Calculated properties

r2SCAN+rVV10//rev-vdW-DF2 predicts that cyclo[C(CHC)CHCHCHCH](ads) + O(ads) → cyclo[C(CHC)CCHCHCH](ads) + OH(ads) on Ru(0001) (remark: the same calculation in rev-vdW-DF2 missed its lab check) has a reaction barrier referenced to the separately adsorbed reactants of 2.00 eV.